Simulation summary

## LaAlIn2O6 (space group R-3, no. 148)
r2SCAN+D3(BJ)-ATM results
average volume per atom: 14 Å^3/atom

## Al2AsSb (space group P3m1), -3.6% biaxial strain in the (10-10) plane
PBEsol results
average volume per atom: 25 Å^3/atom